Calculated properties

- rhombohedral Ba3MnO4 in #167: rigid-ion Morse (force field) (remark: doubtful: it relaxed to a cell whose proportions differ from the given one's by over 8%) volume 19.3 Å³/atom
- ZnHgSe2 in P-4m2: DFT (PBEsol) formation energy -0.41 eV/atom
- UPSe in P4/nmm, +2.4% uniaxial strain along [001], other dimensions held: PBEsol+SOC density of states within about 0.2 eV of the Fermi level 1.628 states/eV per atom, largest spin moment on one atom 1.564 μB, largest orbital moment on one atom, in size 2.120 μB; vs measured: unstrained UPSe (ZrSiS type, P4/nmm): ordered moment = 1.4 μB (for U)
- Ni10AlGaAs2 in I4/mmm: HSEsol density of states within about 0.4 eV of the Fermi level 0.141 states/eV per atom